Relaxed structures from a DFT study of these cases:
- trimethylindium adsorbed on a full inhibitor layer of butanethiol (bound by BuSH → C4H9S* + ½ H2; 5.6 per nm²) on bare TiN(100)
- the reaction [C4H9S]* + InMe3 → Me* + [C4H9S]InMe2 (InMe3 = trimethylindium) at a full inhibitor layer of butanethiol (bound by BuSH → C4H9S* + ½ H2; 5.6 per nm²) on bare TiN(100)
- trimethylindium adsorbed on a full inhibitor layer of butanethiol (bound by BuSH → C4H9S* + ½ H2; 5.6 per nm²), less one molecule per cell, on bare TiN(100)
- the reaction [C4H9S]* + InMe3 → Me* + [C4H9S]InMe2 (InMe3 = trimethylindium) at a full inhibitor layer of butanethiol (bound by BuSH → C4H9S* + ½ H2; 5.6 per nm²), less one molecule per cell, on bare TiN(100)
- the reaction InMe3 → InMe2* + Me* (InMe3 = trimethylindium) at a full inhibitor layer of butanethiol (bound by BuSH → C4H9S* + ½ H2; 5.6 per nm²), less one molecule per cell, on bare TiN(100)
- the reaction InMe3 → C3H8In* + H* (by C-H scission, on the surface's metal atoms; InMe3 = trimethylindium) at a full inhibitor layer of butanethiol (bound by BuSH → C4H9S* + ½ H2; 5.6 per nm²), less one molecule per cell, on bare TiN(100)

They can include metastable forms and reference structures, such as a clean host or a free molecule. Learned potentials proposed many of the starting structures, and made any amorphous part.

A slab (C39H90InN80S9Ti80), relaxed in r2SCAN+rVV10 with the first 80 atoms held:
299
Lattice="13.3585 0 0 0 13.3585 0 0 0 30" pbc="T T F"
N 0 0 6
N 6.679 0 6
Ti 4.676 0.668 6
Ti 11.355 0.668 6
N 2.672 1.336 6
N 9.351 1.336 6
Ti 0.668 2.004 6
Ti 7.347 2.004 6
N 5.343 2.672 6
N 12.023 2.672 6
Ti 3.34 3.34 6
Ti 10.019 3.34 6
N 1.336 4.008 6
N 8.015 4.008 6
Ti 6.011 4.676 6
Ti 12.691 4.676 6
N 4.008 5.343 6
N 10.687 5.343 6
Ti 2.004 6.011 6
Ti 8.683 6.011 6
N 0 6.679 6
N 6.679 6.679 6
Ti 4.676 7.347 6
Ti 11.355 7.347 6
N 2.672 8.015 6
N 9.351 8.015 6
Ti 0.668 8.683 6
Ti 7.347 8.683 6
N 5.343 9.351 6
N 12.023 9.351 6
Ti 3.34 10.019 6
Ti 10.019 10.019 6
N 1.336 10.687 6
N 8.015 10.687 6
Ti 6.011 11.355 6
Ti 12.691 11.355 6
N 4.008 12.023 6
N 10.687 12.023 6
Ti 2.004 12.691 6
Ti 8.683 12.691 6
Ti 0 0 8.112
Ti 6.679 0 8.112
N 4.676 0.668 8.112
N 11.355 0.668 8.112
Ti 2.672 1.336 8.112
Ti 9.351 1.336 8.112
N 0.668 2.004 8.112
N 7.347 2.004 8.112
Ti 5.343 2.672 8.112
Ti 12.023 2.672 8.112
N 3.34 3.34 8.112
N 10.019 3.34 8.112
Ti 1.336 4.008 8.112
Ti 8.015 4.008 8.112
N 6.011 4.676 8.112
N 12.691 4.676 8.112
Ti 4.008 5.343 8.112
Ti 10.687 5.343 8.112
N 2.004 6.011 8.112
N 8.683 6.011 8.112
Ti 0 6.679 8.112
Ti 6.679 6.679 8.112
N 4.676 7.347 8.112
N 11.355 7.347 8.112
Ti 2.672 8.015 8.112
Ti 9.351 8.015 8.112
N 0.668 8.683 8.112
N 7.347 8.683 8.112
Ti 5.343 9.351 8.112
Ti 12.023 9.351 8.112
N 3.34 10.019 8.112
N 10.019 10.019 8.112
Ti 1.336 10.687 8.112
Ti 8.015 10.687 8.112
N 6.011 11.355 8.112
N 12.691 11.355 8.112
Ti 4.008 12.023 8.112
Ti 10.687 12.023 8.112
N 2.004 12.691 8.112
N 8.683 12.691 8.112
Ti 4.695 0.655 10.213
Ti 11.374 0.673 10.219
N 2.678 1.337 10.234
Ti 0.652 1.997 10.209
Ti 7.364 2.024 10.242
Ti 10.023 3.321 10.248
Ti 5.996 4.661 10.244
Ti 12.7 4.686 10.223
N 10.681 5.346 10.241
Ti 1.981 6.004 10.24
Ti 8.664 6.025 10.211
Ti 4.682 7.335 10.24
Ti 11.337 7.372 10.222
Ti 0.678 8.689 10.224
Ti 7.329 8.678 10.237
Ti 3.332 10 10.232
Ti 10.024 10.033 10.221
Ti 12.675 11.344 10.231
Ti 6.028 11.357 10.223
Ti 2.019 12.666 10.202
Ti 8.674 12.699 10.245
N 6.685 0.013 10.268
N 9.362 1.331 10.278
N 5.342 2.666 10.272
N 12.026 2.681 10.261
Ti 3.339 3.362 10.256
N 1.329 4.001 10.274
N 8.016 4.016 10.276
N 3.994 5.346 10.28
N 6.672 6.668 10.273
N 13.343 6.692 10.266
N 2.673 7.998 10.273
N 9.337 8.032 10.262
N 5.336 9.352 10.269
N 12.025 9.35 10.264
N 1.331 10.686 10.263
N 8.02 10.684 10.268
N 4.019 12.004 10.256
N 10.682 12.037 10.268
N 0.012 13.341 10.26
N 4.623 0.62 12.247
N 11.446 0.694 12.248
Ti 2.691 1.334 12.212
N 0.713 1.935 12.241
Ti 10.679 5.349 12.223
N 8.725 6.056 12.241
N 2.079 12.698 12.222
N 7.42 2.039 12.297
N 5.941 4.641 12.31
N 12.651 4.744 12.289
N 1.908 5.981 12.297
N 11.277 7.341 12.281
N 4.725 7.372 12.276
N 0.718 8.71 12.262
N 7.277 8.653 12.296
N 3.274 9.98 12.292
N 10.075 10.058 12.254
N 12.63 11.329 12.297
N 6.072 11.386 12.255
N 8.619 12.668 12.298
Ti 6.668 0.041 12.367
Ti 9.391 1.336 12.387
Ti 5.345 2.666 12.383
Ti 12.064 2.668 12.374
N 3.324 3.327 12.445
N 10.037 3.347 12.423
Ti 1.279 3.999 12.366
Ti 8.024 4.025 12.392
Ti 3.973 5.336 12.399
Ti 6.693 6.645 12.378
Ti 13.325 6.723 12.366
Ti 2.685 7.981 12.371
Ti 9.327 8.06 12.368
Ti 12.032 9.338 12.375
Ti 5.336 9.367 12.377
Ti 1.332 10.707 12.369
Ti 8.025 10.681 12.373
Ti 4.032 11.98 12.354
Ti 10.682 12.054 12.376
Ti 0.035 13.318 12.363
S 10.279 0.121 14.494
S 6.059 1.468 14.527
S 13.328 3.005 14.532
S 7.673 5.414 14.544
S 3.586 6.693 14.533
S 12.919 8.171 14.545
S 8.921 9.494 14.512
S 4.926 10.785 14.511
S 0.972 12.172 14.487
H 3.918 0.381 14.722
H 12.049 4.994 14.93
H 1.373 5.93 15.127
H 8.059 12.736 15.111
H 10.413 3.208 15.249
H 5.528 4.563 15.232
H 10.714 7.44 15.242
H 6.742 8.691 15.183
H 2.752 9.938 15.152
H 12.145 11.445 15.208
C 4.59 0.893 15.424
H 3.526 2.769 15.429
C 12.325 4.13 15.547
C 8.995 12.923 15.649
C 6.48 4.737 15.744
C 2.324 6.022 15.664
C 11.672 7.605 15.75
C 7.696 8.852 15.696
C 3.701 10.107 15.674
C 13.104 11.619 15.708
H 2.64 5.016 15.957
H 8.057 7.874 16.022
H 4.073 9.129 15.989
H 4.922 0.127 16.13
C 11.085 3.424 16.086
H 6.86 3.762 16.063
H 12.014 6.645 16.137
H 0.091 10.657 16.095
H 9.324 11.968 16.067
H 1.963 0.977 16.175
C 3.848 2.006 16.151
H 8.438 1.538 16.275
H 12.627 0.239 16.389
H 12.96 4.497 16.358
H 11.382 2.449 16.489
H 1.825 7.907 16.546
H 11.092 9.523 16.533
H 7.102 10.743 16.524
H 3.019 11.95 16.529
H 5.907 6.627 16.585
C 8.802 0.612 16.734
H 10.12 5.221 16.802
C 12.964 12.648 16.82
C 2.637 1.453 16.894
H 4.527 2.503 16.852
C 6.288 5.662 16.935
C 2.18 6.927 16.88
C 11.513 8.584 16.904
C 7.528 9.798 16.877
C 3.507 11.031 16.868
H 1.45 3.259 16.996
H 9.773 0.845 17.185
C 10.337 4.209 17.163
H 9.362 3.733 17.317
H 3.17 7.085 17.323
H 12.505 8.818 17.311
H 8.515 10.032 17.294
H 4.488 11.32 17.266
H 0.591 12.836 17.259
H 7.261 5.854 17.406
H 6.874 13.269 17.383
H 4.35 4.92 17.501
H 0.237 6.258 17.507
H 11.022 11.999 17.483
H 2.971 0.662 17.575
H 9.643 7.788 17.619
H 5.659 8.984 17.563
H 1.71 10.091 17.584
C 1.877 2.515 17.671
C 7.841 0.172 17.829
C 1.237 6.371 17.941
C 12.007 12.202 17.918
C 5.328 5.081 17.969
C 10.638 8.018 18.018
C 6.649 9.212 17.976
C 2.688 10.388 17.98
H 1.038 2.08 18.23
H 1.563 5.367 18.232
H 5.682 4.091 18.28
H 7.067 8.253 18.3
H 3.177 9.46 18.299
H 12.356 11.252 18.34
H 8.219 12.614 18.297
H 7.221 2.156 18.437
H 2.533 3.044 18.371
H 12.048 4.762 18.404
H 11.059 7.063 18.353
C 11.079 4.262 18.494
H 11.532 0.837 18.623
C 7.657 1.256 18.882
H 11.268 3.252 18.87
H 4.802 6.962 18.92
H 0.789 8.254 18.925
H 10.114 9.931 18.907
H 6.092 11.106 18.885
H 1.962 12.214 18.903
C 11.884 13.241 19.023
C 5.171 5.971 19.196
C 1.151 7.255 19.179
C 10.517 8.961 19.208
C 6.508 10.138 19.176
C 2.497 11.302 19.182
H 8.619 1.538 19.319
H 10.506 4.796 19.254
H 4.208 1.031 19.352
H 12.852 0.061 19.498
H 2.133 7.369 19.645
H 7.48 10.327 19.639
H 3.458 11.602 19.609
H 6.998 0.936 19.689
H 6.128 6.109 19.705
H 11.496 9.141 19.662
H 11.187 12.926 19.803
H 4.469 5.54 19.914
H 0.477 6.829 19.925
H 5.853 9.708 19.938
H 9.862 8.551 19.979
H 1.922 10.811 19.97
H 0.641 4.063 20.247
C 4.249 1.502 20.338
H 4.878 2.389 20.262
H 2.22 4.741 20.674
H 4.717 0.792 21.023
In 2.238 1.986 20.997
C 1.463 4.012 20.966
H 1.087 12.843 21.296
C 1.002 0.418 21.852
H 13.312 0.711 21.905
H 1.064 4.289 21.943
H 1.356 0.23 22.87

A slab (C39H90InN80S9Ti80), relaxed in r2SCAN+rVV10 with the first 80 atoms held:
299
Lattice="13.3585 0 0 0 13.3585 0 0 0 30" pbc="T T F"
N 0 0 6
N 6.679 0 6
Ti 4.676 0.668 6
Ti 11.355 0.668 6
N 2.672 1.336 6
N 9.351 1.336 6
Ti 0.668 2.004 6
Ti 7.347 2.004 6
N 5.343 2.672 6
N 12.023 2.672 6
Ti 3.34 3.34 6
Ti 10.019 3.34 6
N 1.336 4.008 6
N 8.015 4.008 6
Ti 6.011 4.676 6
Ti 12.691 4.676 6
N 4.008 5.343 6
N 10.687 5.343 6
Ti 2.004 6.011 6
Ti 8.683 6.011 6
N 0 6.679 6
N 6.679 6.679 6
Ti 4.676 7.347 6
Ti 11.355 7.347 6
N 2.672 8.015 6
N 9.351 8.015 6
Ti 0.668 8.683 6
Ti 7.347 8.683 6
N 5.343 9.351 6
N 12.023 9.351 6
Ti 3.34 10.019 6
Ti 10.019 10.019 6
N 1.336 10.687 6
N 8.015 10.687 6
Ti 6.011 11.355 6
Ti 12.691 11.355 6
N 4.008 12.023 6
N 10.687 12.023 6
Ti 2.004 12.691 6
Ti 8.683 12.691 6
Ti 0 0 8.112
Ti 6.679 0 8.112
N 4.676 0.668 8.112
N 11.355 0.668 8.112
Ti 2.672 1.336 8.112
Ti 9.351 1.336 8.112
N 0.668 2.004 8.112
N 7.347 2.004 8.112
Ti 5.343 2.672 8.112
Ti 12.023 2.672 8.112
N 3.34 3.34 8.112
N 10.019 3.34 8.112
Ti 1.336 4.008 8.112
Ti 8.015 4.008 8.112
N 6.011 4.676 8.112
N 12.691 4.676 8.112
Ti 4.008 5.343 8.112
Ti 10.687 5.343 8.112
N 2.004 6.011 8.112
N 8.683 6.011 8.112
Ti 0 6.679 8.112
Ti 6.679 6.679 8.112
N 4.676 7.347 8.112
N 11.355 7.347 8.112
Ti 2.672 8.015 8.112
Ti 9.351 8.015 8.112
N 0.668 8.683 8.112
N 7.347 8.683 8.112
Ti 5.343 9.351 8.112
Ti 12.023 9.351 8.112
N 3.34 10.019 8.112
N 10.019 10.019 8.112
Ti 1.336 10.687 8.112
Ti 8.015 10.687 8.112
N 6.011 11.355 8.112
N 12.691 11.355 8.112
Ti 4.008 12.023 8.112
Ti 10.687 12.023 8.112
N 2.004 12.691 8.112
N 8.683 12.691 8.112
Ti 4.695 0.656 10.213
Ti 11.373 0.671 10.22
N 2.677 1.336 10.234
Ti 0.653 1.998 10.209
Ti 7.363 2.023 10.243
Ti 10.023 3.322 10.248
Ti 5.997 4.661 10.245
Ti 12.7 4.685 10.223
N 10.681 5.347 10.24
Ti 1.982 6.005 10.24
Ti 8.664 6.025 10.212
Ti 4.681 7.335 10.241
Ti 11.338 7.373 10.221
Ti 0.677 8.689 10.226
Ti 7.329 8.679 10.237
Ti 3.332 10.001 10.232
Ti 10.023 10.033 10.223
Ti 12.677 11.345 10.231
Ti 6.027 11.357 10.224
Ti 2.018 12.666 10.203
Ti 8.675 12.7 10.244
N 6.685 0.012 10.268
N 9.361 1.332 10.279
N 5.342 2.667 10.273
N 12.025 2.68 10.262
Ti 3.339 3.361 10.256
N 1.33 4.002 10.273
N 8.016 4.015 10.277
N 3.994 5.345 10.282
N 6.671 6.669 10.273
N 13.344 6.691 10.266
N 2.672 7.999 10.273
N 9.337 8.031 10.263
N 5.336 9.352 10.269
N 12.024 9.351 10.265
N 1.331 10.685 10.264
N 8.019 10.684 10.269
N 4.019 12.005 10.256
N 10.683 12.036 10.269
N 0.011 13.342 10.261
N 4.622 0.62 12.248
N 11.445 0.694 12.25
Ti 2.691 1.334 12.212
N 0.713 1.936 12.242
Ti 10.678 5.348 12.223
N 8.725 6.056 12.241
N 2.079 12.699 12.224
N 7.42 2.039 12.299
N 5.942 4.641 12.31
N 12.651 4.744 12.289
N 1.909 5.982 12.296
N 11.277 7.341 12.279
N 4.725 7.371 12.278
N 0.718 8.709 12.266
N 7.277 8.653 12.295
N 3.274 9.98 12.292
N 10.075 10.058 12.257
N 12.631 11.329 12.298
N 6.072 11.386 12.256
N 8.619 12.668 12.296
Ti 6.668 0.04 12.368
Ti 9.39 1.336 12.388
Ti 5.346 2.665 12.385
Ti 12.064 2.667 12.374
N 3.324 3.328 12.444
N 10.037 3.347 12.423
Ti 1.277 4 12.364
Ti 8.023 4.026 12.394
Ti 3.973 5.334 12.401
Ti 6.692 6.646 12.377
Ti 13.325 6.723 12.367
Ti 2.685 7.981 12.37
Ti 9.327 8.061 12.369
Ti 12.032 9.339 12.376
Ti 5.336 9.367 12.378
Ti 1.332 10.706 12.37
Ti 8.024 10.681 12.374
Ti 4.032 11.98 12.355
Ti 10.682 12.054 12.378
Ti 0.035 13.317 12.366
S 10.276 0.12 14.497
S 6.058 1.473 14.53
S 13.319 3 14.536
S 7.677 5.415 14.545
S 3.586 6.685 14.54
S 12.911 8.167 14.55
S 8.918 9.495 14.514
S 4.928 10.786 14.513
S 0.973 12.168 14.493
H 3.93 0.362 14.749
H 12.036 4.986 14.931
H 1.372 5.927 15.134
H 8.054 12.742 15.118
H 5.535 4.566 15.243
H 10.696 7.455 15.236
H 6.738 8.694 15.19
H 2.753 9.952 15.163
H 12.142 11.451 15.208
H 10.404 3.199 15.255
C 4.597 0.895 15.44
H 3.454 2.724 15.414
C 12.314 4.125 15.551
C 6.491 4.734 15.749
C 2.322 6.016 15.672
C 11.654 7.604 15.746
C 7.695 8.85 15.699
C 3.706 10.11 15.68
C 13.103 11.611 15.709
C 8.992 12.924 15.654
H 2.634 5.009 15.968
H 8.056 7.87 16.019
H 4.073 9.128 15.989
C 11.075 3.417 16.091
H 6.87 3.757 16.06
H 11.984 6.637 16.127
H 0.082 10.642 16.085
H 9.318 11.967 16.069
H 4.943 0.147 16.157
C 3.843 2.009 16.152
H 2.039 0.859 16.322
H 8.449 1.541 16.283
H 12.652 0.23 16.409
H 12.949 4.496 16.36
H 11.375 2.443 16.494
H 1.853 7.913 16.543
H 11.091 9.521 16.545
H 7.104 10.737 16.54
H 3.056 11.961 16.548
H 5.923 6.62 16.607
C 8.806 0.611 16.741
H 4.532 2.566 16.795
H 10.101 5.209 16.804
C 12.97 12.629 16.832
C 6.308 5.653 16.948
C 2.176 6.925 16.885
C 11.505 8.575 16.909
C 7.532 9.79 16.886
C 3.524 11.03 16.88
C 2.694 1.44 16.979
H 1.379 3.157 16.957
H 9.778 0.837 17.193
C 10.326 4.2 17.168
H 9.355 3.718 17.325
H 12.499 8.798 17.316
H 8.52 10.022 17.301
H 4.507 11.295 17.287
H 0.597 12.795 17.281
H 7.284 5.841 17.413
H 3.16 7.057 17.351
H 6.871 13.283 17.387
H 4.374 4.909 17.52
H 0.201 6.319 17.466
H 11.014 12 17.471
H 9.629 7.792 17.619
H 5.664 8.974 17.573
H 1.697 10.133 17.574
H 3.106 0.739 17.714
C 1.875 2.508 17.683
C 7.84 0.177 17.834
C 1.193 6.396 17.923
C 11.998 12.187 17.917
C 5.356 5.06 17.983
C 10.627 8.007 18.019
C 6.656 9.196 17.983
C 2.682 10.392 17.979
H 1.478 5.38 18.216
H 1.077 2.065 18.295
H 2.502 3.143 18.317
H 5.713 4.064 18.273
H 11.038 7.045 18.342
H 7.075 8.233 18.297
H 3.142 9.444 18.282
H 12.33 11.229 18.334
H 8.21 12.615 18.302
H 7.252 2.171 18.438
H 12.032 4.773 18.407
C 11.07 4.263 18.498
H 11.549 0.824 18.633
C 7.664 1.262 18.888
H 11.269 3.255 18.875
H 0.79 8.291 18.903
H 10.122 9.914 18.931
H 6.112 11.084 18.911
H 2.028 12.231 18.929
H 4.838 6.921 18.976
C 11.879 13.218 19.03
C 5.212 5.925 19.227
C 1.107 7.278 19.162
C 10.517 8.937 19.22
C 6.524 10.111 19.193
C 2.517 11.29 19.196
H 8.625 1.524 19.338
H 10.489 4.792 19.256
H 4.494 2.248 19.397
H 12.844 0.016 19.518
H 3.488 11.537 19.636
H 6.986 0.953 19.685
H 6.175 6.054 19.729
H 2.08 7.354 19.656
H 11.498 9.102 19.675
H 7.499 10.291 19.653
H 11.166 12.91 19.799
H 4.519 5.478 19.944
H 0.399 6.875 19.889
H 9.859 8.524 19.987
H 5.87 9.678 19.954
H 1.914 10.81 19.97
H 4.406 0.634 20.132
C 4.252 1.7 20.308
H 0.536 4.156 20.31
H 2.119 4.863 20.666
In 2.214 2.102 20.95
C 1.395 4.114 20.984
H 4.949 2.023 21.086
H 1.166 12.914 21.259
C 1.044 0.486 21.814
H 13.343 0.733 21.875
H 1.044 4.365 21.986
H 1.416 0.318 22.829

A slab (C36H81N80S9Ti80), relaxed in r2SCAN+rVV10 with the first 80 atoms held:
286
Lattice="13.3585 0 0 0 13.3585 0 0 0 27.5" pbc="T T F"
N 0 0 6
N 6.679 0 6
Ti 4.676 0.668 6
Ti 11.355 0.668 6
N 2.672 1.336 6
N 9.351 1.336 6
Ti 0.668 2.004 6
Ti 7.347 2.004 6
N 5.343 2.672 6
N 12.023 2.672 6
Ti 3.34 3.34 6
Ti 10.019 3.34 6
N 1.336 4.008 6
N 8.015 4.008 6
Ti 6.011 4.676 6
Ti 12.691 4.676 6
N 4.008 5.343 6
N 10.687 5.343 6
Ti 2.004 6.011 6
Ti 8.683 6.011 6
N 0 6.679 6
N 6.679 6.679 6
Ti 4.676 7.347 6
Ti 11.355 7.347 6
N 2.672 8.015 6
N 9.351 8.015 6
Ti 0.668 8.683 6
Ti 7.347 8.683 6
N 5.343 9.351 6
N 12.023 9.351 6
Ti 3.34 10.019 6
Ti 10.019 10.019 6
N 1.336 10.687 6
N 8.015 10.687 6
Ti 6.011 11.355 6
Ti 12.691 11.355 6
N 4.008 12.023 6
N 10.687 12.023 6
Ti 2.004 12.691 6
Ti 8.683 12.691 6
Ti 0 0 8.112
Ti 6.679 0 8.112
N 4.676 0.668 8.112
N 11.355 0.668 8.112
Ti 2.672 1.336 8.112
Ti 9.351 1.336 8.112
N 0.668 2.004 8.112
N 7.347 2.004 8.112
Ti 5.343 2.672 8.112
Ti 12.023 2.672 8.112
N 3.34 3.34 8.112
N 10.019 3.34 8.112
Ti 1.336 4.008 8.112
Ti 8.015 4.008 8.112
N 6.011 4.676 8.112
N 12.691 4.676 8.112
Ti 4.008 5.343 8.112
Ti 10.687 5.343 8.112
N 2.004 6.011 8.112
N 8.683 6.011 8.112
Ti 0 6.679 8.112
Ti 6.679 6.679 8.112
N 4.676 7.347 8.112
N 11.355 7.347 8.112
Ti 2.672 8.015 8.112
Ti 9.351 8.015 8.112
N 0.668 8.683 8.112
N 7.347 8.683 8.112
Ti 5.343 9.351 8.112
Ti 12.023 9.351 8.112
N 3.34 10.019 8.112
N 10.019 10.019 8.112
Ti 1.336 10.687 8.112
Ti 8.015 10.687 8.112
N 6.011 11.355 8.112
N 12.691 11.355 8.112
Ti 4.008 12.023 8.112
Ti 10.687 12.023 8.112
N 2.004 12.691 8.112
N 8.683 12.691 8.112
Ti 4.682 0.652 10.218
Ti 11.373 0.678 10.23
N 2.669 1.338 10.237
Ti 0.643 1.994 10.229
Ti 7.35 2.015 10.233
Ti 3.358 3.349 10.238
Ti 10.015 3.329 10.238
N 1.336 4.007 10.241
Ti 5.995 4.666 10.235
Ti 12.683 4.692 10.216
Ti 1.993 6.027 10.223
Ti 8.697 6.013 10.225
Ti 4.684 7.342 10.229
Ti 11.339 7.345 10.235
Ti 0.676 8.693 10.224
Ti 7.333 8.673 10.233
Ti 3.33 10.003 10.233
Ti 10.032 10.027 10.221
Ti 6.025 11.355 10.219
Ti 12.68 11.361 10.239
Ti 2.01 12.678 10.208
Ti 8.67 12.687 10.236
N 6.678 0.007 10.264
N 9.355 1.328 10.271
N 5.343 2.662 10.27
N 12.02 2.683 10.273
N 8.01 4.013 10.269
N 3.997 5.347 10.272
N 10.686 5.336 10.271
N 6.682 6.666 10.27
N 13.349 6.695 10.264
N 2.676 8.009 10.265
N 9.344 8.024 10.266
N 12.027 9.348 10.269
N 5.338 9.354 10.265
N 1.33 10.692 10.269
N 8.02 10.676 10.268
N 4.014 12.005 10.261
N 10.682 12.035 10.267
N 0.007 13.353 10.27
Ti 2.675 1.339 12.223
Ti 1.335 4.006 12.228
N 2.07 12.704 12.234
N 4.611 0.621 12.252
N 11.428 0.706 12.266
N 7.403 2.03 12.287
N 9.961 3.313 12.299
N 5.934 4.637 12.293
N 12.74 4.717 12.258
N 1.931 5.991 12.276
N 8.739 6.044 12.25
N 11.288 7.32 12.294
N 4.735 7.366 12.262
N 7.281 8.647 12.292
N 0.726 8.717 12.257
N 3.278 9.986 12.295
N 10.079 10.055 12.252
N 12.633 11.331 12.31
N 6.066 11.381 12.256
N 8.608 12.657 12.281
Ti 6.656 0.028 12.369
Ti 9.36 1.317 12.37
N 0.672 2.007 12.396
Ti 5.341 2.655 12.378
Ti 12.028 2.7 12.394
N 3.33 3.335 12.433
Ti 8.01 4.027 12.376
Ti 3.982 5.342 12.375
Ti 10.71 5.314 12.379
Ti 6.686 6.651 12.369
Ti 13.343 6.726 12.372
Ti 2.693 7.991 12.374
Ti 9.341 8.037 12.372
Ti 12.034 9.338 12.373
Ti 5.342 9.369 12.379
Ti 1.323 10.72 12.367
Ti 8.028 10.668 12.367
Ti 4.027 11.976 12.356
Ti 10.687 12.045 12.372
Ti 0.03 13.353 12.389
S 10.219 0.074 14.484
S 6.109 1.409 14.519
S 7.648 5.418 14.504
S 3.577 6.808 14.51
S 12.917 8.149 14.521
S 8.953 9.44 14.504
S 4.971 10.733 14.528
S 0.928 12.265 14.533
S 11.597 4.04 14.573
H 3.864 0.558 14.856
H 9.423 3.118 14.877
H 10.717 7.362 15.132
H 8.057 12.555 15.114
H 6.787 8.621 15.199
H 12.263 11.148 15.232
H 5.518 4.636 15.347
H 1.52 5.779 15.292
H 2.837 9.842 15.253
C 4.72 0.778 15.509
C 10.278 3.249 15.549
C 11.679 7.44 15.65
C 8.987 12.781 15.649
C 2.295 6.408 15.742
C 7.758 8.752 15.69
C 3.822 9.968 15.717
C 12.937 11.88 15.691
H 10.638 2.251 15.796
C 6.532 4.705 15.755
H 12.374 12.806 15.805
H 6.876 3.684 15.942
H 12.003 6.422 15.879
H 4.213 8.967 15.92
H 5.035 13.178 15.927
H 1.819 7.36 15.997
H 8.12 7.758 15.958
H 9.382 11.833 16.023
H 3.935 2.67 16.172
H 8.34 1.334 16.386
C 4.329 1.746 16.613
H 9.713 5.04 16.621
H 7.165 10.589 16.626
H 11.157 9.259 16.663
C 8.729 0.394 16.791
C 9.84 3.97 16.815
H 3.127 4.715 16.77
H 3.126 11.674 16.817
H 6.004 6.462 16.866
C 11.542 8.266 16.918
C 7.634 9.644 16.916
H 0.355 10.331 16.944
H 2.402 0.873 17.03
C 6.554 5.531 17.034
C 2.919 5.771 16.976
C 3.716 10.771 17.004
C 0.076 11.382 17.038
H 8.843 3.587 17.069
H 5.227 2.033 17.171
H 3.886 6.246 17.159
H 9.675 0.627 17.293
H 7.585 5.821 17.264
H 0.092 5.872 17.346
H 8.638 9.89 17.285
H 4.714 11.107 17.311
H 0.981 11.93 17.319
H 6.797 12.964 17.304
H 12.533 8.414 17.365
H 9.643 7.435 17.494
C 3.311 1.149 17.58
H 5.845 8.715 17.659
H 12.075 0.342 17.754
H 0.703 4.28 17.776
H 2.144 9.534 17.804
H 11.406 11.241 17.765
C 7.743 13.197 17.81
H 11.693 4.275 17.866
C 10.633 7.591 17.937
H 3.717 0.217 17.987
C 10.749 3.745 18.014
H 4.997 4.376 17.983
C 6.838 8.986 18.036
H 11.005 2.68 18.075
C 0.67 5.326 18.094
C 3.097 9.958 18.138
C 12.383 11.578 18.133
C 5.982 4.78 18.232
C 2.068 5.905 18.237
H 11.032 6.594 18.15
H 8.121 12.247 18.201
H 7.321 8.044 18.315
H 2.545 3.027 18.351
H 6.621 3.913 18.437
H 3.747 9.103 18.358
H 1.999 6.967 18.502
H 7.111 1.757 18.592
C 12.285 13.029 18.591
C 2.974 2.095 18.724
C 7.495 0.803 18.96
H 0.12 5.372 19.037
H 10.11 9.38 19.049
H 6.215 10.816 19.026
H 12.622 10.94 18.989
H 13.226 13.356 19.043
H 2.594 5.417 19.065
C 10.502 8.377 19.234
H 2.193 11.607 19.221
H 3.871 2.35 19.294
C 10.09 4.176 19.319
H 9.77 5.22 19.277
H 5.239 6.515 19.301
C 6.7 9.868 19.269
H 11.492 13.166 19.33
H 2.255 1.65 19.414
C 2.885 10.781 19.402
H 8.423 1.01 19.501
H 9.2 3.572 19.517
C 5.883 5.649 19.478
H 6.772 0.405 19.676
H 11.473 8.49 19.722
H 7.68 10.1 19.694
H 3.828 11.211 19.75
H 6.866 6.026 19.772
H 9.83 7.881 19.938
H 6.107 9.379 20.046
H 10.764 4.067 20.172
H 2.477 10.174 20.213
H 5.471 5.092 20.322
